DFT results

- hydroxylated α-Al2O3(0001), with 5.1 terminal OH and 5.1 bridging OH per nm², surface Al atom (bonded to 4 O, and to O of the adsorbate; 1.5 Å below the adsorbate-free surface's top heavy atom) beside intact adsorbed acetylacetone (enol), coverage 0.73 per nm²: PBEsol ΔSCF on r²SCAN+rVV10 geometries (remark: a bond of the surface opens) Al 2p3/2 chemical shift referenced to the substrate's own Al 2p3/2 line 0.50 eV